PdRhO₂ (space group R3̄m, No. 166) | DFT-r2SCAN | F_vib(50 K) 70 meV atom⁻¹ | F_vib(100 K) 69 meV atom⁻¹ | F_vib(200 K) 59 meV atom⁻¹ | F_vib(298 K) 43 meV atom⁻¹ | F_vib(600 K) -42 meV atom⁻¹ | F_vib(1000 K) -209 meV atom⁻¹